Sb-doped Σ5 (001) twist grain boundary in bcc Mo, 0.99 nm² per solute atom / r2SCAN (remark: only its sign was checked against measurements) / Rice-Wang ΔW_sep per solute, no solute migration to a better surface site after cleavage (< 0 embrittling): -2.27 eV / change in the Griffith work of interfacial separation due to the solute (solute left at the site where cleavage finds it): -0.37 J/m2
low quartz (SiO2), S-on-O substitution adjacent to a S-on-O substitution, ground-state structure at each charge state q / HSE06 (remark: the supercell may bias an open shell's anisotropy; not checked against measurements) / biaxial strain coefficient of the formation energy ((001) plane, tensile strain positive) in charge state +1, Fermi energy at the valence-band maximum: -106 meV/% / rate of change of the formation energy with uniaxial-stress tensile strain along [100], q = +1, Fermi energy at the valence band edge, lowest value over orientations: -52 meV/% / maximum strain derivative of the defect formation energy over orientations, uniaxial tension along [100], charge state +1, Fermi level at the VBM: -48 meV/%
reaction Rh(EtCp)(chd)* + O* → Rh(cyclo[C(CHCH3)CHCHCHCH])(chd)* + OH* on Rh(111) precovered with 7.6 O per nm², 1.57 nm² cell, chd: 1,3-cyclohexadiene / RPBE//rev-vdW-DF2 (remark: the layer rearranges into a lower form than its reference; includes a transfer of charge that depends on the cell, and is probably overstated; the layer has a lower arrangement that the search missed; the search may have missed a lower arrangement of the layer) / activation barrier with respect to the separately adsorbed reactants: 1.03 eV
wurtzite GaN with 16.7% Zn and 16.7% Zr on the cation sublattice, ε = 0% (biaxial), (0001) film, Ga32Zn8Zr8N48 SQS supercell, collective wurtzite-to-wurtzite inversion via the layered-hexagonal geometry / r2SCAN (remark: the same calculation in r2SCAN+rVV10 missed its lab check; real films switch at far lower fields) / intrinsic E_c from the steepest slope of the path (forward): 30.2 MV/cm / ideal coercive field from the steepest point of the switching energy profile, backward: 30.4 MV/cm
ZB InP, antisite P on the In sublattice adjacent to a vacant In site, charge -1, Cs symmetry, local vibrational mode: the 5th highest of 10 found about its light atoms, mostly of atoms other than the defect's P, in a phonon gap / r2SCAN (remark: further local modes may be missing) / E_kin(atom)/E_kin(mode) for P at 2.29 Å from the defect's P (higher ratio of 2 such atoms): 0.25 / mode KE fraction on a P neighbor at 2.29 Å from the defect P (lower value of 2 such neighbors): 0.19 / proportion of the vibrational mode's kinetic energy localised on one phosphorus atom 2.28 Å from the defect's phosphorus: 0.17 / mode kinetic energy fraction on the larger contributor of 2 nearby P atoms: 0.06 / fraction of the mode's kinetic energy on a nearby P atom (smaller contribution of 2 such atoms): 0.05
hexagonal GaN, Li-on-Ga substitution adjacent to a Li interstitial defect, charge +1, spin 1, about Cs symmetry, nucleus: Li with 3 N at 1.96 to 2.04 Å, 1 Li at 2.09 Å and 4 Ga at 2.43 to 2.63 Å, part of the defect, 1.96 Å from the atom with the most spin / DD-PBE0 on HSE06 geometries / ⁷Li isotropic hyperfine coupling constant: 4.12 MHz / axial component b of the ⁷Li hyperfine tensor (A∥ = A_iso + 2b): 1.92 MHz / ⁷Li quadrupolar coupling constant C_Q: -0.26 MHz / atomic spin population (Voronoi partitioning): 0.029 electrons
O vacancy holding one H in amorphous In-Hf oxide (In:Hf = 5:1), site-averaged, E_F at the CBM, relative to ½O2 and ½H2 / HSE06 (relaxed in HSE06) (remark: a learned potential made the glass; not checked against measurements) / E_form, charge state +1: 3.03 eV
dissociative electron attachment to gas-phase TaF4(NiPr2) yielding rearranged TaF3(NiPr2)⁻ and F / r²SCAN-D4//ωB97X-D3(BJ) (remark: not checked against measurements) / thermochemical threshold E_th(0 K): 5.27 eV